Computed values

AM05 run on matlockite-type lanthanum oxide chloride, under biaxial strain of +1.5% in the (001) plane finished: E_strain = 3.421 meV/atom, mean in-plane stress σ∥ (positive = tensile) = 1.858 GPa
PBEsol run on HfSi2O6 in C222, +3.6% shear strain between [100] and [001] (remark: doubtful) finished: orientationally averaged effective hole mass (harmonic average) = 1.905 m₀
LAK run on LiBSTe in Pmm2 finished: density of states within about 0.2 eV of the Fermi energy = 0.152 states/eV per atom, mean Fermi speed = 10.33 10⁵ m/s
PBEsol run on Ba2HgFeS4 in P4/mmm, +1% biaxial strain in the (110) plane finished: net magnetic moment μ = 0.40 μB per atom
PBE0@PBE run on Cs2HgO2 in I4/mmm, -2% biaxial strain in the (001) plane finished: calculated energy band gap = 4.28 eV
PBE run on Ti₄CoGe₇ in I4̄m2 finished: highest spin moment of any atom = 1.020 Bohr magnetons
rev-vdW-DF2 run on WMoS2Te2 in P3m1, at 4 GPa finished: ΔV/V = -6.749 %
PBEsol run on Na₃AlP₂ in C2/c, -4.5% equibiaxial strain in (001), other strain components zero (remark: doubtful: it relaxed to a cell whose proportions differ from the given one's by over 8%) finished: orientationally averaged effective hole mass (harmonic average) = 1.401 m₀, E_strain = 22.70 meV/atom, mean in-plane stress σ∥ (positive = tensile) = -3.569 GPa